Computed values

Crystal  Space group  System  Theory  Result
Zr2N  P-3m1  -  OFR2  average DOS within approximately ±0.4 eV of the Fermi level 0.771 states/eV per atom
TiZrCoSi2  F222  -  r2SCAN meta-GGA  average DOS within approximately ±0.4 eV of the Fermi level 0.596 states/eV per atom; degree of spin polarisation around EF 35.25 %; Voigt–Reuss–Hill shear modulus 61.97 GPa; aggregate Young's modulus Y (VRH) 163.5 GPa; largest local magnetic moment (spin contribution) 1.264 μ_B; Poisson's ratio (Hill) 0.319
BiPd5As  P4/mmm  Bi_Pd^{×} (11-fold site), 28-atom simulation cell  DFT-LDA  average DOS within approximately ±0.4 eV of the Fermi level 0.525 states/eV per atom
Ni3Co5Fe2  P3m1  -  DFT-LDA  average DOS within approximately ±0.4 eV of the Fermi level 1.460 states/eV per atom; degree of spin polarisation around EF -13.73 %; largest local magnetic moment (spin contribution) 1.855 μ_B